First-principles data

| compound | symmetry | system | functional | volume per atom [Å³ per atom] |
|---|---|---|---|---|
| Ga4AlPAs4 | R3m | -2.25% biaxial strain in the (0001) plane | PET-OMat-S+D3(BJ) (machine-learned potential) | 21.6 |
| Hg2Cd2Se3Te | Pm | - | r2SCAN | 30.8 |